DFT results

thermal ALD of Rh on Rh(111) using Rh(acac)(cod) and CH3OH (doses: 10 Pa for 2 s then 100 Pa for 10 s, with 5 s purges, acac: acetylacetonate, cod: 1,5-cyclooctadiene) was studied in a mean-field microkinetic model on RPBE//rev-vdW-DF2 (worse than guessing on published processes) (remark: this model missed its lab check; the model has no sink for the precursor's carbon, so any that stays limits growth; no growth of Rh; that may be false, as this functional puts deposition too far uphill), where its net growth per cycle of rhodium at a deposition temperature of 100 °C equals 0.00 atoms/nm², its net growth per cycle of rhodium at a deposition temperature of 200 °C equals 0.00 atoms/nm², its net growth per cycle of rhodium at a deposition temperature of 300 °C equals 0.00 atoms/nm² and its net growth per cycle of rhodium at a deposition temperature of 400 °C equals 0.00 atoms/nm².

Within a mean-field microkinetic model on RPBE//rev-vdW-DF2 (worse than guessing on published processes), thermal ALD of RhSi on Si-terminated MnP-type RhSi(011) (axes b < a < c) from Rh(Me-amd)(CO)2, then SiH3Cl (doses: 10 Pa for 2 s then 100 Pa for 10 s, with 5 s purges, Me-amd: N,N'-dimethylacetamidinate) (remark: this model missed its lab check; growth from the precursor alone may be false; the precursor already loosens a ligand as it lands; the model has no sink for the precursor's carbon, so any that stays limits growth; some by-products' volatility is assumed; unlimited, CVD-like growth from an endless supply of gas, off the film's composition, with solid C favoured) is found to have a net growth per cycle of rhodium at a deposition temperature of 200 °C of 1.7 atoms/nm², a net growth per cycle of silicon at a deposition temperature of 200 °C of 0.019 atoms/nm², a net growth per cycle of rhodium at a deposition temperature of 300 °C of 66 atoms/nm², a net growth per cycle of silicon at a deposition temperature of 300 °C of 0.59 atoms/nm², a net growth per cycle of rhodium at a deposition temperature of 400 °C of 3000 atoms/nm² and a net growth per cycle of silicon at a deposition temperature of 400 °C of 11 atoms/nm².